First-principles data

Crystal & Symmetry & Case & Functional & Remark & Result \\
\hline
C5H4C2H5 adsorbate layer on the iridium (100) surface & - & cell cross-section 1.19 nm^2 & rev-vdW-DF2 & not checked against measurements; a forced packing, past saturation & ΔE_f per adsorbate at 4.2 nm^-2 vs. CH4(g) and H2(g), mean 5.58 eV \\
Hf(NH2)F(a) → HfF(a) + NH2(a), HfN(100), Hf/N termination & - & - & harmonic transition-state theory on RPBE//rev-vdW-DF2 & - & lg(k_fwd/s⁻¹) at 200 °C -3.5; lg(k_fwd/s⁻¹) at 300 °C -0.7; lg(k_fwd/s⁻¹) at 400 °C 1.3; log10 of the reverse reaction rate per site in s⁻¹ at unit coverages and 300 °C 8.6 \\
hexagonal (wurtzite) ZnO(10-10), starting from the bare surface, with 2 F in place of O at 0.7 per nm² & - & recoil ejection of Zn from the surface, kick along the outward normal to the Zn atom, which has 2 Zn-O and 2 Zn-F bonds to the surface and lies 1.36 Å below the highest atom, 1.34 nm² cell at 0 K, one trajectory after a recoil of 9.324 eV, the departing fragment being the kicked atoms with any ligands that hung on them, less any that have broken away & r²SCAN molecular dynamics & - & kinetic energy of the leaving fragment in the normal direction, t = 10.09 fs 7.68 eV; kinetic energy of the leaving fragment in the normal direction, t = 22.37 fs 5.00 eV; kinetic energy of the leaving fragment in the normal direction, t = 37.25 fs 3.34 eV; kinetic energy of the leaving fragment in the normal direction, t = 54.99 fs 2.33 eV; kinetic energy of the leaving fragment in the normal direction, t = 72.99 fs 1.87 eV; kinetic energy of the leaving fragment in the normal direction, t = 96.99 fs 1.85 eV \\
F-covered monoclinic ZrO2(-111), 18.0 F atoms/nm² & - & reaction Zr* + 4 F* + 3 HI(g) → Zr vacancy + ZrFI3(g) + 3 HF(g) at a top Zr atom (originally bonded to 6 F; already out on the surface, 6.4 Å from its lattice site), rebuilt surface, 1.33 nm² simulation cell & r²SCAN+rVV10 & this method missed its lab check on which materials etch; the surface has many rebuilt forms, and lower ones may exist; the surface is metastable, as it has a lower form & overall reaction energy per removed atom 3.41 eV \\
a-InGaZnO (In:Ga:Zn = 1:3:6) & - & Zn atom (bonded to 4 O; 3.77 Å from the defect) at an O vacancy holding one H (charge +1; as H on metal; the missing O was bonded to 1 Ga and 3 Zn; nearest metals Zn at 1.7 Å, Zn at 2.1 Å, Ga at 2.7 Å, Zn at 2.7 Å and Ga at 3.5 Å) & DFT-r2SCAN & such values missed their lab check; a learned potential made the glass & ⁶⁷Zn C_Q 23.6 MHz; electric field gradient asymmetry parameter 0.48 \\
sapphire (Al2O3) & - & pair made of Zr at the Al position and Hf at the Al position, charge -2, atom: Hf with 6 O at 2.08 to 2.24 Å and 1 Zr at 2.52 Å, part of the defect & DFT-r2SCAN & - & Hf Bader charge q (ground state) 1.48 e \\
hexagonal GaN & - & Ir at the Ga position, charge +1, spin 1/2, about Cs symmetry, nucleus: Ga with 4 N at 1.94 to 1.98 Å, 3.26 Å from the atom with the most spin, mean of 2 alike & DD-PBE0 on HSE06 geometries & the isotropic part lacks core polarization & A_iso(⁶⁹Ga) 37.5 MHz; b(⁶⁹Ga) (axial hf term, A∥ = a + 2b) 2.77 MHz \\
α-cristobalite SiO2(101) surface with 4.9 single silanol groups per nm² & - & band of the umbrella of CH3 bonded to C (2 modes per cell) at the reacting site after the step O-SiMe3* + AlMe2(OiPr) → O-AlMe(OiPr)* + SiMe4 (earlier: SiMe3(NMe2) binds at O-H and loses NMe2 as HNMe2), supercell cross-section 1.6 nm² & rev-vdW-DF2 & not checked against measurements; the product may have lower forms & IR band intensity per simulation cell (electric field along the surface normal) 11 km/mol \\
vitreous As2Se3 & - & one N2 molecule, diffusion bottleneck in a single cell, its center 2.2 Å from the closest atom of the guest-free glass, closest contact d(N–As) = 2.96 Å & PBE0-D3(BJ) on r²SCAN+rVV10 geometries & not checked against measurements; a learned potential made the glass; a lower path may be missing & activation energy of permeability (peak of the lowest-barrier path across the glass, gas-phase reference) 0.82 eV; overall diffusion barrier along the optimal minimum-energy path (MEP) through the glass, referenced to the lowest-energy site 1.06 eV \\
Ga1 In1 O4 Zn1 & P2/m, #10 & pair made of antisite Zn on the Ga sublattice and W at the In position, Ga and Zn ordered in rows, charge +1, spin 1/2, on the In site with 6 O at a mean 2.19 Å, about C1 symmetry, nucleus: Zn with 4 O at 1.96 to 2.04 Å, 3.61 Å from the atom with the most spin & DFT-HSE06 & the isotropic part lacks core polarization & a_iso(⁶⁷Zn) 5.14 MHz; ⁶⁷Zn dipolar hyperfine coupling T (A∥ = a_iso + 2T) 0.29 MHz \\
CH3CH2I* → C2H5* + I* on Mo(110) precovered with 10.7 O/nm² & - & cell cross-section 1.12 nm^2 & optB88-vdW//rev-vdW-DF2 & not checked against measurements; the layer has a lower arrangement that the search missed & Δ_rE for separately adsorbed species -1.25 eV \\
amorphous In-Ga oxide (In:Ga = 1:2) & - & O atom (of a hydroxyl; neighbours Ga at 1.92 Å (which has 4 O), Ga at 2.13 Å (5 O), In at 2.42 Å (6 O); H at 0.991 Å; 0.99 Å from the defect) at interstitial H (charge -1; as a hydroxyl; nearest metals Ga at 2.4 Å, Ga at 2.5 Å, Ga at 2.6 Å, Ga at 2.6 Å and In at 2.8 Å) & HSE06 on r²SCAN geometries & such values missed their lab check; a learned potential made the glass; metals trap two of the electrons, and in HSE06 such forms are almost never as stable as charge +1; includes a lasting rearrangement of the glass & ¹⁷O quadrupole coupling C_Q (eQV_zz/h) 4.58 MHz; electric field gradient asymmetry parameter 0.73 \\
monoclinic Ga2O3 & - & Br at the O position, 3-fold Ga-coordinated O site, mean distance 1.91 Å, total magnetic moment 0 μB for q = +3 and 1 μB for q = +2 & DFT-HSE06 & one charge is never the lowest (negative U); from an extrapolated curve; such barriers missed their lab check, and real ones can be far lower & classical barrier to electron trapping by the defect in charge state +3, from configuration-coordinate curves 0.15 eV; Marcus-theory energy barrier to electron capture, initial charge +3 0.15 eV \\
one Ne atom on free-standing monolayer h-BN with a 16-atom hole (four rings, fused as in pyrene) whose 10 rim atoms each carry one H & - & the two faces of the relaxed defect are inequivalent, one labelled upper & HSE06-D3(BJ) on r²SCAN+rVV10 geometries & r2SCAN+rVV10 missed its lab check on the few such cases measured & adsorption energy (in its physisorption well on the way in from above, negative if bound) -0.044 eV \\
bare monoclinic-phase HfO2 (001) substrate & - & surface Hf atom (bonded to 6 O, and to O of the adsorbate; 1.2 Å below the adsorbate-free surface's top heavy atom) beside intact adsorbed CoCp(CO)2, adsorbate coverage of 0.95 per nm² & r²SCAN ΔSCF on r²SCAN+rVV10 geometries & its lab check passed, but had no case like this; the surface is metastable, as it has a lower form; its calibration, in a metal, may not carry over; a bond of the surface opens; less sure, as electrons probably drifted into a level that the hole pulls down; less sure for a transition metal in a compound & binding energy E_b of the hafnium 4f7/2 level with respect to the vacuum level of the surface without adsorbates (calibrated to one measured line) 22.00 eV \\
Ru1 Si1 & Pm-3m, #221 & Co(i) migration & DFT-r2SCAN & not checked against measurements & barrier to long-range 3D migration 0.33 eV; dissolution energy of Co at the rate-limiting saddle point (reference: bulk cobalt) 6.15 eV \\